Relaxed structures from a DFT study of a Si vacancy near the interface of SiO2 on the polar faces of 4H-SiC (model 3)

They can include metastable forms and reference structures, such as a clean host or a free molecule. Learned potentials proposed many of the starting structures, and made any amorphous part.

A periodic cell (C91H8O62Si118, charge +1, net moment 1 μB), relaxed in r2SCAN:
279
Lattice="11.0972 0 0 -0.4268 11.089 0 -0.2774 0.1456 26.3739" pbc="T T T"
C 4.127 4.5 0.611
C 3.277 7.487 0.592
C 0.041 0.054 0.748
C 8.036 0.79 0.671
C 5.033 1.527 0.699
C 10.133 3.013 0.729
C 7.137 3.764 0.681
C 1.158 5.222 0.747
C 5.512 9.647 0.676
C 1.962 2.186 0.752
C 9.302 5.968 0.793
C 6.317 6.71 0.761
C 0.335 8.173 0.793
C 8.514 8.984 0.821
C 2.418 10.412 0.842
Si 3.719 2.754 1.232
Si 9.776 1.264 1.271
Si 6.742 2.027 1.308
Si 0.729 3.499 1.334
Si 8.852 4.243 1.319
Si 5.854 4.983 1.305
Si 2.869 5.742 1.266
Si 8.034 7.205 1.341
Si 5.016 7.942 1.297
Si 4.192 10.886 1.278
Si -0.101 6.456 1.367
Si 2.031 8.659 1.372
Si 10.232 9.447 1.405
Si 7.178 10.186 1.366
Si 1.627 0.546 1.618
C 9.735 1.276 3.203
C 6.733 2.021 3.202
C 3.727 2.761 3.166
C 0.751 3.498 3.233
C 8.861 4.236 3.219
C 5.865 4.98 3.199
C 2.888 5.73 3.182
C 8.023 7.214 3.232
C 5.015 7.94 3.198
C 7.171 10.162 3.242
C 4.173 10.888 3.198
C -0.093 6.458 3.256
C 2.042 8.665 3.263
C 10.181 9.425 3.287
C 1.618 0.544 3.412
Si 6.306 0.296 3.843
Si 8.446 2.509 3.835
Si 5.441 3.255 3.815
Si 2.462 4 3.826
Si 7.584 5.473 3.837
Si 4.588 6.214 3.829
Si 6.73 8.43 3.843
Si 3.348 1.048 3.881
Si 0.316 1.793 3.907
Si 10.571 4.735 3.862
Si 1.615 6.943 3.871
Si 9.732 7.695 3.88
Si 3.747 9.167 3.854
Si 0.772 9.887 3.944
Si 8.885 10.653 3.872
C 6.307 0.291 5.741
C 8.446 2.51 5.742
C 5.448 3.253 5.722
C 2.467 3.998 5.739
C 7.59 5.47 5.742
C 4.592 6.212 5.732
C 6.731 8.423 5.742
C 3.334 1.043 5.773
C 0.327 1.788 5.795
C 10.581 4.736 5.766
C 1.617 6.948 5.77
C 9.73 7.692 5.779
C 3.745 9.168 5.753
C 0.767 9.903 5.823
C 8.877 10.649 5.773
Si 6.731 2.02 6.34
Si 5.875 4.981 6.344
Si 1.618 0.555 6.408
Si 9.722 1.287 6.393
Si 3.745 2.771 6.365
Si 0.766 3.511 6.394
Si 8.877 4.237 6.367
Si 2.891 5.718 6.377
Si -0.086 6.46 6.397
Si 8.018 7.197 6.369
Si 5.023 7.932 6.362
Si 2.045 8.669 6.405
Si 10.151 9.414 6.415
Si 7.164 10.145 6.364
Si 4.176 10.887 6.371
C 6.731 2.016 8.227
C 5.877 4.981 8.236
C 1.612 0.559 8.316
C 9.727 1.284 8.285
C 3.739 2.769 8.258
C 0.774 3.509 8.298
C 8.891 4.238 8.266
C 2.887 5.719 8.28
C -0.079 6.465 8.301
C 8.025 7.198 8.26
C 5.021 7.927 8.253
C 2.037 8.675 8.297
C 10.153 9.416 8.313
C 7.165 10.134 8.258
C 4.165 10.88 8.256
Si 5.013 1.522 8.84
Si 7.168 3.748 8.833
Si 10.997 0.053 8.94
Si 8.011 0.776 8.853
Si 2.049 2.287 8.941
Si 10.176 3.003 8.92
Si 4.169 4.489 8.878
Si 1.186 5.224 8.941
Si 9.308 5.976 8.895
Si 6.318 6.709 8.866
Si 3.314 7.445 8.905
Si 8.451 8.912 8.922
Si 5.451 9.649 8.872
Si 2.459 10.398 8.915
Si 0.336 8.189 8.952
C 7.996 0.76 10.729
C 5.014 1.504 10.718
C 7.173 3.747 10.704
C 10.196 2.992 10.843
C 4.167 4.492 10.777
C 9.323 5.979 10.787
C 6.325 6.713 10.752
C 3.306 7.454 10.803
C 8.458 8.904 10.845
C 5.444 9.64 10.76
C 2.449 10.405 10.817
C -0.112 0.062 10.858
C 2.071 2.291 10.89
C 1.184 5.224 10.869
C 0.336 8.201 10.881
Si 6.718 2.017 11.254
Si 8.89 4.244 11.326
Si 5.891 4.987 11.306
Si 9.652 1.277 11.422
Si 3.815 2.775 11.419
Si 2.892 5.726 11.439
Si 8.028 7.159 11.447
Si 5.024 7.916 11.385
Si 7.145 10.127 11.387
Si 4.17 10.872 11.375
Si 1.607 0.555 11.46
Si -0.085 6.472 11.493
Si 2.046 8.694 11.495
Si 10.151 9.433 11.527
Si 0.812 3.515 11.575
C 6.674 1.966 13.076
C 8.872 4.253 13.145
C 5.874 5.006 13.13
C 1.578 0.603 13.348
C 9.492 1.245 13.317
C 4.134 2.575 13.322
C 2.927 5.913 13.296
C 5.024 7.886 13.262
C 7.104 10.085 13.263
C 4.176 10.85 13.257
C -0.083 6.483 13.413
C 8.026 7.12 13.387
C 2.057 8.728 13.437
C 10.142 9.471 13.495
C 0.552 3.44 13.663
Si 6.29 0.299 13.786
Si 3.353 0.994 13.935
Si 0.082 1.668 13.894
Si 8.252 2.662 13.874
Si 7.539 5.293 13.896
Si 4.646 6.148 13.873
Si 6.72 8.344 13.864
Si 5.69 3.379 13.959
Si 10.422 4.801 13.976
Si 9.71 7.7 14.049
Si 3.828 9.136 13.97
Si 8.72 10.622 14.014
Si 1.623 6.998 14.053
Si 0.798 9.995 14.097
O 1.468 3.414 14.959
C 7.171 3.727 15.138
O 6.427 0.561 15.389
O 3.499 0.826 15.537
O -0.205 1.543 15.497
O 4.845 5.909 15.475
H 9.692 7.697 15.529
O 6.661 8.231 15.488
O 9.99 4.992 15.555
O 4.188 9.131 15.599
O 8.397 10.62 15.641
O 1.746 7.18 15.686
O 1.042 10.271 15.73
H 7.181 3.709 16.223
Si 0.75 2.57 16.291
Si 5.5 8.724 16.51
Si 7.068 11.083 16.473
Si 2.41 0.238 16.582
O 1.729 1.62 17.138
Si 10.413 4.921 17.111
Si 4.676 6.011 17.077
Si 1.836 6.716 17.239
O -0.151 3.408 17.331
O 6.236 9.94 17.288
O 7.886 1.18 17.471
O 0.568 5.812 17.499
O 3.135 5.794 17.452
O 5.139 7.51 17.511
O 5.496 4.843 17.802
O 2.678 10.643 17.843
O 9.274 5.518 18.086
O 1.828 7.815 18.422
Si 7.595 1.657 18.971
O 7.039 3.173 18.999
Si 5.728 4.095 19.22
O 10.512 7.654 19.426
Si 9.618 6.289 19.501
Si 2.57 10.558 19.458
O 6.518 0.681 19.7
O 4.472 3.171 19.653
Si 0.916 8.211 19.726
O 8.996 1.594 19.78
O 1.158 9.822 19.833
O 3.831 9.634 19.91
O 3.042 0.954 20.111
O 8.185 6.715 20.085
O 6 5.22 20.342
O 10.434 5.181 20.374
O 5.859 7.87 20.511
Si 3.846 2.191 20.798
Si 6.759 6.564 20.821
Si 4.766 8.943 21.043
O 1.353 7.619 21.177
Si 6.278 0.603 21.318
Si 9.06 1.681 21.391
O 5.03 1.549 21.698
O 2.923 3.062 21.784
O 9.423 3.179 21.822
Si 10.354 4.493 21.837
O 5.575 10.16 21.761
O 10.135 0.65 22.002
O 7.611 1.23 21.988
O 3.798 8.146 22.048
O 2.794 5.704 22.107
Si 2.463 7.279 22.311
O 7.067 6.392 22.405
O 0.688 4.152 22.474
Si 2.291 4.265 22.651
O 9.613 5.561 22.772
O 8.744 9.636 23.26
Si 8.237 6.002 23.444
Si 9.509 11.055 23.447
O 2.014 7.6 23.872
O -0.119 11.019 24.115
O 2.699 4.201 24.232
O 8.669 7.28 24.315
Si 8.063 8.743 24.427
O 9.038 0.833 24.465
O 7.765 4.918 24.515
O 6.456 8.621 24.528
O 5.277 4.127 24.615
O 7.149 2.433 24.665
O 3.963 9.116 24.689
O 5.965 11.107 24.666
O 4.086 6.412 24.763
Si 3.921 4.829 25.117
Si 3.172 7.736 25.055
Si 7.6 0.994 25.189
Si 6.757 3.876 25.202
Si 5.389 9.678 25.192
Si 0.828 0.392 25.563
O 1.369 1.966 25.706
O 8.549 9.44 25.796
O 1.75 10.546 25.791
H 4.763 1.657 25.974
H 9.889 3.183 26.004
H 0.827 5.362 26.021
H 6.059 6.854 26.039
H 9.06 6.128 26.078
H 0.056 8.329 26.069

A periodic cell (C91H8O62Si118, charge +2), relaxed in r2SCAN:
279
Lattice="11.0972 0 0 -0.4268 11.089 0 -0.2774 0.1456 26.3739" pbc="T T T"
C 4.127 4.506 0.592
C 3.274 7.497 0.578
C 0.036 0.061 0.737
C 8.031 0.795 0.66
C 5.031 1.538 0.685
C 1.963 2.185 0.729
C 10.131 3.02 0.716
C 7.139 3.773 0.665
C 1.158 5.228 0.73
C 6.312 6.719 0.747
C 5.507 9.655 0.664
C 9.299 5.978 0.78
C 0.334 8.184 0.776
C 8.508 8.988 0.805
C 2.419 10.429 0.823
Si 3.721 2.768 1.22
Si 9.764 1.274 1.262
Si 6.74 2.039 1.294
Si 0.721 3.511 1.325
Si 8.848 4.255 1.307
Si 5.852 4.992 1.288
Si 2.869 5.752 1.251
Si 8.026 7.214 1.331
Si 5.011 7.953 1.286
Si 4.196 10.898 1.27
Si -0.106 6.467 1.354
Si 2.026 8.666 1.362
Si 10.223 9.454 1.393
Si 7.171 10.194 1.354
Si 1.612 0.552 1.615
C 9.732 1.289 3.191
C 6.73 2.034 3.189
C 3.724 2.774 3.153
C 0.75 3.51 3.218
C 8.858 4.25 3.206
C 5.862 4.993 3.183
C 2.887 5.744 3.167
C -0.094 6.474 3.241
C 8.019 7.229 3.22
C 5.011 7.955 3.188
C 7.167 10.175 3.23
C 4.171 10.903 3.189
C 2.04 8.684 3.25
C 10.178 9.44 3.273
C 1.615 0.558 3.403
Si 6.303 0.312 3.835
Si 8.441 2.523 3.824
Si 5.44 3.27 3.805
Si 2.462 4.016 3.815
Si 10.567 4.751 3.848
Si 7.578 5.489 3.824
Si 4.587 6.229 3.816
Si 6.725 8.446 3.834
Si 3.746 9.184 3.847
Si 3.347 1.063 3.873
Si 0.31 1.807 3.897
Si 1.613 6.959 3.858
Si 9.726 7.711 3.868
Si 0.766 9.901 3.937
Si 8.879 10.667 3.861
C 6.303 0.31 5.736
C 8.442 2.529 5.73
C 5.446 3.273 5.712
C 2.466 4.017 5.724
C 10.578 4.757 5.747
C 7.583 5.493 5.725
C 4.592 6.233 5.719
C 6.726 8.445 5.734
C 3.742 9.19 5.748
C 3.331 1.062 5.766
C 0.324 1.805 5.782
C 1.615 6.971 5.756
C 9.724 7.716 5.764
C 0.763 9.922 5.814
C 8.872 10.666 5.76
Si 6.727 2.039 6.335
Si 8.869 4.262 6.343
Si 5.871 5.002 6.334
Si 1.615 0.572 6.402
Si 9.718 1.301 6.375
Si 3.745 2.79 6.357
Si 0.764 3.531 6.375
Si 2.893 5.739 6.359
Si -0.092 6.486 6.376
Si 8.012 7.219 6.356
Si 5.02 7.954 6.354
Si 2.044 8.691 6.399
Si 10.147 9.437 6.408
Si 7.159 10.166 6.358
Si 4.173 10.909 6.372
C 6.728 2.038 8.229
C 3.741 2.79 8.248
C 8.876 4.271 8.233
C 5.87 5.006 8.229
C 8.019 7.226 8.248
C 5.018 7.955 8.249
C 1.61 0.579 8.309
C 9.723 1.3 8.262
C 0.768 3.534 8.274
C 2.889 5.745 8.258
C -0.089 6.502 8.272
C 2.035 8.704 8.296
C 10.15 9.45 8.311
C 7.16 10.159 8.257
C 4.162 10.907 8.264
Si 8.014 0.801 8.846
Si 7.162 3.775 8.822
Si 10.999 0.088 8.944
Si 5.01 1.549 8.854
Si 2.051 2.306 8.921
Si 10.15 3.027 8.859
Si 4.163 4.508 8.872
Si 1.181 5.266 8.892
Si 9.303 6.004 8.87
Si 6.314 6.734 8.856
Si 3.312 7.468 8.892
Si 0.331 8.222 8.94
Si 8.448 8.939 8.914
Si 5.447 9.677 8.878
Si 2.458 10.427 8.928
C 8.003 0.784 10.735
C 5.009 1.537 10.747
C 7.165 3.775 10.696
C 6.323 6.739 10.743
C 10.141 3.025 10.75
C 4.159 4.51 10.777
C 1.171 5.279 10.792
C 9.316 6.011 10.764
C 3.304 7.48 10.796
C 8.46 8.934 10.836
C 5.443 9.669 10.773
C 2.447 10.441 10.842
C -0.103 0.114 10.889
C 2.064 2.326 10.852
C 0.332 8.244 10.87
Si 6.726 2.042 11.259
Si 8.878 4.28 11.307
Si 5.883 5.012 11.296
Si 9.668 1.34 11.427
Si 0.751 3.557 11.391
Si 2.873 5.737 11.411
Si 8.026 7.191 11.43
Si 5.023 7.936 11.379
Si 7.153 10.151 11.389
Si 4.172 10.903 11.408
Si 1.622 0.619 11.5
Si 3.793 2.799 11.465
Si -0.091 6.512 11.456
Si 2.047 8.716 11.494
Si 10.147 9.477 11.523
C 6.724 1.981 13.087
C 8.89 4.305 13.137
C 5.885 5.02 13.119
C 0.532 3.574 13.213
C 9.251 1.305 13.326
C 2.906 5.921 13.274
C 5.021 7.892 13.256
C 7.129 10.105 13.269
C 4.219 10.856 13.308
C 1.699 0.668 13.405
C 4.105 2.608 13.389
C -0.092 6.538 13.377
C 8.032 7.154 13.371
C 2.066 8.737 13.435
C 10.151 9.531 13.484
Si 6.333 0.316 13.803
Si 8.271 2.765 13.934
Si 5.703 3.386 13.95
Si 10.492 4.833 13.915
Si 7.545 5.341 13.885
Si 4.644 6.137 13.872
Si 6.728 8.356 13.867
Si 3.44 0.98 14.039
Si 9.712 7.743 14.034
Si 3.837 9.136 13.987
Si 1.598 6.995 14.061
Si 0.803 10.027 14.081
Si 8.746 10.66 14.069
Si 0.879 2.137 14.247
C 7.17 3.785 15.148
O 10.774 1.548 15.273
O 6.456 0.588 15.405
O 10.195 4.822 15.528
O 4.859 5.912 15.468
H 9.698 7.701 15.513
O 6.671 8.248 15.485
O 1.593 2.859 15.598
O 4.185 9.096 15.614
O 3.363 0.77 15.659
O 1.657 7.03 15.701
O 1.015 10.082 15.715
O 8.407 10.606 15.681
H 7.164 3.779 16.233
Si 5.51 8.717 16.523
Si 7.072 11.085 16.502
Si 0.476 2.157 16.607
Si 1.891 11.098 16.659
Si 10.458 4.72 17.126
Si 4.732 5.996 17.081
Si 1.816 6.532 17.247
O 6.227 9.945 17.297
O 1.237 0.997 17.407
O 7.915 1.177 17.493
O 10.635 3.131 17.472
O 0.742 5.392 17.534
O 3.208 5.781 17.472
O 5.205 7.489 17.519
O 5.548 4.816 17.794
O 2.739 10.464 17.849
O 9.348 5.508 17.991
O 1.706 7.667 18.386
Si 7.61 1.643 18.998
O 7.039 3.151 19.033
Si 5.708 4.052 19.219
Si 9.593 6.205 19.462
O 10.462 7.584 19.462
Si 2.578 10.46 19.466
O 4.454 3.1 19.603
O 6.547 0.636 19.705
Si 0.881 8.119 19.724
O 9.008 1.601 19.808
O 1.16 9.724 19.816
O 3.838 9.557 19.941
O 8.128 6.573 19.998
O 3.042 0.878 20.076
O 10.391 5.082 20.333
O 5.915 5.167 20.366
O 5.873 7.821 20.527
Si 3.838 2.125 20.762
Si 6.738 6.488 20.807
Si 4.782 8.886 21.071
O 1.355 7.539 21.167
Si 6.284 0.555 21.319
Si 9.052 1.672 21.419
O 5.023 1.494 21.671
O 2.922 3.007 21.752
Si 10.355 4.46 21.829
O 5.588 10.114 21.775
O 9.395 3.166 21.888
O 10.14 0.644 22.009
O 7.605 1.196 22.003
O 2.813 5.656 22.107
O 3.808 8.09 22.073
Si 2.466 7.227 22.306
O 0.698 4.11 22.444
O 7.098 6.331 22.381
Si 2.302 4.212 22.626
O 9.665 5.577 22.751
O 8.733 9.628 23.253
Si 8.274 5.98 23.423
Si 9.503 11.041 23.444
O 2.001 7.574 23.862
O -0.122 10.999 24.115
O 2.721 4.156 24.211
O 8.66 7.268 24.302
Si 8.052 8.73 24.413
O 9.042 0.826 24.469
O 7.825 4.885 24.499
O 6.445 8.609 24.523
O 5.303 4.159 24.596
O 7.135 2.424 24.656
O 3.949 9.118 24.68
O 5.965 11.1 24.654
O 4.076 6.408 24.752
Si 3.164 7.732 25.035
Si 3.927 4.823 25.09
Si 7.596 0.989 25.174
Si 6.777 3.88 25.181
Si 5.38 9.675 25.175
Si 0.814 0.394 25.553
O 1.376 1.968 25.702
O 8.542 9.431 25.783
O 1.762 10.581 25.788
H 4.762 1.666 25.959
H 9.886 3.191 25.991
H 0.826 5.368 26.005
H 6.054 6.865 26.025
H 9.054 6.141 26.065
H 0.053 8.341 26.052

A periodic cell (C91H8O62Si118, charge +2), relaxed in r2SCAN:
279
Lattice="11.0972 0 0 -0.4268 11.089 0 -0.2774 0.1456 26.3739" pbc="T T T"
C 4.123 4.499 0.593
C 3.272 7.49 0.585
C 0.039 0.057 0.747
C 8.032 0.791 0.665
C 5.03 1.531 0.694
C 1.959 2.188 0.749
C 10.13 3.017 0.724
C 7.14 3.772 0.662
C 1.154 5.226 0.741
C 5.506 9.649 0.67
C 9.297 5.974 0.787
C 6.311 6.715 0.756
C 0.334 8.179 0.79
C 8.509 8.985 0.818
C 2.417 10.416 0.842
Si 3.716 2.757 1.224
Si 9.772 1.267 1.264
Si 6.74 2.034 1.295
Si 0.727 3.502 1.327
Si 8.85 4.248 1.309
Si 5.85 4.985 1.288
Si 2.867 5.744 1.253
Si 8.028 7.209 1.338
Si 5.01 7.946 1.292
Si 4.191 10.89 1.274
Si -0.104 6.463 1.359
Si 2.03 8.664 1.369
Si 10.229 9.452 1.4
Si 7.172 10.188 1.359
Si 1.625 0.549 1.617
C 9.731 1.282 3.2
C 6.729 2.029 3.195
C 3.724 2.767 3.164
C 0.749 3.504 3.229
C 8.857 4.243 3.212
C 5.861 4.986 3.189
C 2.886 5.736 3.175
C -0.095 6.466 3.25
C 8.018 7.223 3.23
C 5.01 7.949 3.197
C 7.166 10.17 3.239
C 4.171 10.896 3.199
C 2.041 8.674 3.263
C 10.178 9.433 3.285
C 1.616 0.55 3.412
Si 6.302 0.306 3.841
Si 8.441 2.516 3.826
Si 5.439 3.262 3.809
Si 2.461 4.008 3.818
Si 10.567 4.743 3.85
Si 7.578 5.482 3.825
Si 4.586 6.223 3.82
Si 6.724 8.44 3.84
Si 3.346 1.055 3.878
Si 0.312 1.799 3.899
Si 1.613 6.951 3.862
Si 9.729 7.703 3.871
Si 3.745 9.177 3.855
Si 0.769 9.893 3.94
Si 8.88 10.659 3.865
C 6.303 0.303 5.747
C 8.439 2.519 5.738
C 5.446 3.265 5.723
C 2.466 4.008 5.736
C 7.583 5.485 5.731
C 4.591 6.227 5.731
C 6.725 8.438 5.746
C 3.332 1.054 5.777
C 0.323 1.794 5.792
C 10.577 4.747 5.756
C 1.616 6.961 5.767
C 9.726 7.704 5.774
C 3.744 9.184 5.762
C 0.765 9.911 5.826
C 8.871 10.655 5.77
Si 6.726 2.03 6.346
Si 8.867 4.252 6.344
Si 5.872 4.995 6.335
Si 1.616 0.562 6.403
Si 9.714 1.291 6.376
Si 3.745 2.781 6.362
Si 0.762 3.522 6.373
Si 2.891 5.731 6.365
Si -0.088 6.473 6.38
Si 8.013 7.211 6.357
Si 5.019 7.948 6.366
Si 2.047 8.681 6.407
Si 10.147 9.425 6.407
Si 7.158 10.159 6.369
Si 4.174 10.904 6.384
C 6.724 2.028 8.245
C 8.876 4.259 8.24
C 5.874 5.001 8.232
C 1.611 0.566 8.322
C 9.719 1.287 8.268
C 3.737 2.783 8.262
C 0.764 3.52 8.285
C 2.888 5.734 8.273
C -0.08 6.483 8.289
C 8.022 7.217 8.253
C 5.016 7.95 8.27
C 2.043 8.689 8.313
C 10.151 9.432 8.314
C 7.158 10.155 8.275
C 4.163 10.906 8.285
Si 7.159 3.764 8.824
Si 10.993 0.069 8.933
Si 8.012 0.795 8.871
Si 5.007 1.549 8.88
Si 2.047 2.295 8.915
Si 10.142 3.01 8.855
Si 4.17 4.503 8.866
Si 1.189 5.244 8.902
Si 9.303 5.992 8.868
Si 6.317 6.731 8.86
Si 3.316 7.45 8.918
Si 0.338 8.208 8.94
Si 8.446 8.929 8.917
Si 5.446 9.676 8.897
Si 2.463 10.413 8.935
C 7.167 3.768 10.697
C 6.331 6.744 10.748
C 8.01 0.791 10.768
C 4.992 1.559 10.785
C 10.141 2.999 10.757
C 4.179 4.508 10.758
C 1.191 5.231 10.85
C 9.326 5.997 10.764
C 3.312 7.436 10.841
C 8.458 8.926 10.844
C 5.438 9.683 10.802
C -0.109 0.081 10.871
C 2.048 2.313 10.88
C 0.347 8.218 10.873
C 2.453 10.419 10.86
Si 6.724 2.045 11.297
Si 0.717 3.511 11.328
Si 8.87 4.267 11.288
Si 5.9 5.015 11.291
Si 9.676 1.304 11.443
Si -0.077 6.488 11.438
Si 8.035 7.182 11.43
Si 5.034 7.944 11.395
Si 7.157 10.158 11.405
Si 4.164 10.927 11.436
Si 1.605 0.578 11.463
Si 3.785 2.834 11.466
Si 2.922 5.695 11.453
Si 2.064 8.684 11.504
Si 10.152 9.442 11.509
C 6.718 2.031 13.119
C 8.901 4.267 13.116
C 5.914 5.034 13.11
O 0.433 3.452 13.191
C 5.047 7.931 13.277
C 7.149 10.149 13.291
C 4.159 10.97 13.349
C 1.602 0.662 13.382
C 9.632 1.34 13.449
C 2.976 5.571 13.401
C -0.017 6.446 13.352
C 8.058 7.141 13.372
C 3.8 2.966 13.469
C 2.105 8.667 13.451
C 10.17 9.463 13.478
Si 6.324 0.373 13.817
Si 10.47 4.789 13.828
Si 0.244 1.837 13.911
Si 8.271 2.693 13.893
Si 5.701 3.376 13.899
Si 7.567 5.317 13.883
Si 4.714 6.184 13.861
Si 6.764 8.387 13.864
Si 3.339 1.164 14.004
C 2.932 4.136 14.016
Si 9.752 7.678 14.018
Si 3.86 9.196 14.002
Si 0.822 9.95 14.04
Si 8.787 10.662 14.033
Si 1.69 6.888 14.073
O 2.249 3.956 15.027
C 7.199 3.797 15.129
O 6.482 0.597 15.428
O 10.328 4.75 15.441
O 4.906 5.97 15.47
H 9.768 7.616 15.499
O 6.726 8.286 15.486
O 3.27 0.98 15.635
O 4.236 9.169 15.632
O 1.669 6.991 15.715
O 1.046 10.096 15.675
O 8.507 10.722 15.676
H 7.179 3.792 16.215
Si 0.288 2.148 16.326
Si 5.569 8.759 16.524
Si 7.132 11.126 16.5
Si 1.877 11.169 16.572
Si 10.484 4.733 17.059
Si 4.785 6.037 17.081
O 1.144 1.121 17.155
O 10.539 3.093 17.285
Si 1.844 6.476 17.253
O 6.32 9.968 17.303
O 7.97 1.221 17.492
O 0.813 5.266 17.507
O 3.266 5.801 17.495
O 5.247 7.534 17.519
O 5.599 4.852 17.79
O 2.66 10.6 17.822
O 9.394 5.545 17.905
O 1.663 7.607 18.384
Si 7.634 1.673 18.999
O 7.06 3.18 19.04
Si 5.714 4.066 19.209
Si 9.568 6.205 19.423
Si 2.554 10.491 19.445
O 10.431 7.587 19.456
O 4.459 3.097 19.554
O 6.562 0.661 19.677
Si 0.858 8.108 19.718
O 9.029 1.623 19.814
O 1.151 9.715 19.767
O 8.08 6.546 19.907
O 3.832 9.585 19.863
O 3.009 0.899 20.075
O 10.342 5.058 20.281
O 5.882 5.168 20.374
O 5.846 7.825 20.492
Si 3.834 2.15 20.736
Si 6.717 6.496 20.779
Si 4.761 8.908 21.018
O 1.319 7.55 21.169
Si 6.284 0.574 21.291
Si 9.059 1.674 21.431
O 5.02 1.512 21.633
O 2.931 3.05 21.714
O 5.574 10.13 21.719
Si 10.348 4.472 21.802
O 9.409 3.167 21.898
O 10.134 0.632 22.013
O 7.598 1.209 21.986
O 3.765 8.147 22.02
O 2.822 5.691 22.088
O 7.114 6.367 22.341
Si 2.451 7.255 22.302
O 0.707 4.153 22.389
Si 2.31 4.246 22.605
O 9.656 5.601 22.704
O 8.739 9.621 23.26
Si 8.269 5.987 23.403
Si 9.506 11.036 23.458
O 2.002 7.59 23.857
O -0.121 11.005 24.121
O 2.72 4.169 24.186
O 8.657 7.26 24.299
Si 8.054 8.725 24.423
O 9.031 0.826 24.463
O 7.814 4.872 24.453
O 6.447 8.605 24.524
O 5.298 4.161 24.593
O 7.124 2.418 24.658
O 4.065 6.407 24.749
O 3.956 9.11 24.676
O 5.964 11.093 24.655
Si 3.159 7.734 25.046
Si 3.921 4.822 25.092
Si 7.591 0.985 25.183
Si 6.774 3.878 25.176
Si 5.382 9.669 25.185
Si 0.828 0.392 25.563
O 1.366 1.968 25.703
O 8.546 9.423 25.791
O 1.752 10.549 25.792
H 4.759 1.658 25.968
H 9.888 3.185 25.999
H 0.821 5.365 26.015
H 6.053 6.863 26.034
H 9.053 6.137 26.071
H 0.056 8.338 26.066
